Calculated properties

At the r²SCAN shifted to the HSE06 gap level, BaPb2Ti2O7 [R32] shows a refractive index at 589 nm (E ⊥ c) of 2.08 and a refractive index along the c axis at 589 nm of 1.96. At the r²SCAN shifted to the HSE06 gap level, BaAl2Sb2O7 [R32] shows a refractive index at 589 nm (E ⊥ c) of 1.89 and a refractive index along the c axis at 589 nm of 1.79. At the r²SCAN+rVV10 shifted to the HSE06 gap level, Cs3NdPm2Te6 [C2/m] shows a RI (λ = 589 nm, ⊥ ab plane) of 2.64, a refractive index n_a at 589 nm of 2.89 and a refractive index along the b axis at 589 nm of 2.89. At the r²SCAN shifted to the HSE06 gap level, KNa2PbF8 [P2/m, monoclinic] shows a n(589 nm) at 17° from c of 1.39, a refractive index along the b axis at 589 nm of 1.42 and a refractive index for 589 nm light polarised at an angle of 17° to the a-axis of 1.54. According to r²SCAN+rVV10 shifted to the HSE06 gap, EuAg2Te2 [P-3m1, trigonal] has a refractive index at 589 nm (E ⊥ c) of 3.48 and a refractive index along the c axis at 589 nm of 3.17. According to r²SCAN+rVV10 shifted to the HSE06 gap, Rb3AlS3 [C2/m, monoclinic] has a n(589 nm) at 30° from c of 1.87, a refractive index along the b axis at 589 nm of 1.90 and a refractive index for 589 nm light polarised at an angle of 44° to the a-axis of 1.92. According to r²SCAN+U shifted to the HSE06 gap, KBaUBr6 [P-31c] has a refractive index at 589 nm (E ⊥ c) of 1.77 and a refractive index along the c axis at 589 nm of 1.74. At the r²SCAN+rVV10 shifted to the HSE06 gap level, HI3O8 [P21/c, monoclinic] shows a refractive index along the b axis at 589 nm of 2.11, a refractive index for 589 nm light polarised at an angle of 17° to the a-axis of 2.24 and a n(589 nm) at 50° from c of 2.39. At the r²SCAN+rVV10 shifted to the HSE06 gap level, C11H14O4 [P21, monoclinic] shows a n(589 nm) at 48° from c of 1.69, a refractive index along the b axis at 589 nm of 1.69 and a refractive index for 589 nm light polarised at an angle of 39° to the a-axis of 1.78. At the r²SCAN+U shifted to the HSE06 gap level, LiMo3O8 [C2/m, monoclinic] shows a n(589 nm) nearly ⊥ ab of 2.31, a principal refractive index at 589 nm (7° from b) of 2.40 and a refractive index for 589 nm light polarised at an angle of 10° to the a-axis of 2.47. According to r²SCAN shifted to the HSE06 gap, KV3O8 [P21/m] has a n(589 nm) at 7° from c of 2.10, a refractive index along the b axis at 589 nm of 2.29 and a 589 nm index of refraction with vibration direction approximately normal to (100) of 2.32. According to r²SCAN shifted to the HSE06 gap, Ag5VS4Cl2 [Amm2, orthorhombic] has a refractive index n_a at 589 nm of 3.64, a refractive index along the b axis at 589 nm of 3.21 and a refractive index along the c axis at 589 nm of 3.78.